[hybrid DFT (HSE06)] Ru2PtAl3 (space group P2/m): calculated energy band gap = 0.0 eV
[rVV10] GaBi3Se3Te3 (space group Pm): lowest optical-branch frequency at the BZ center (negative for an imaginary mode) = -61.50 1/cm
[DFT-PBEsol] ScNaTe2 (space group P-3m1): calculated Eg (direct) = 1.067 eV
[DD-r²SCANH] 2H-SiC (space group P63mc): calculated Eg (direct) = 5.406 eV; vs experimental value: SiC (cubic, F-43m): smallest direct gap 6.0 eV (300 K)